According to r²SCAN, P substituting for Ru at the Σ5 (310)[001] symmetric tilt grain boundary in CsCl-type RuAl (one solute atom per 0.84 nm²) (remark: not checked against measurements) has an impurity segregation energy at the most favourable site with respect to a substitutional lattice site in bulk RuAl (negative = exothermic) of -2.39 eV.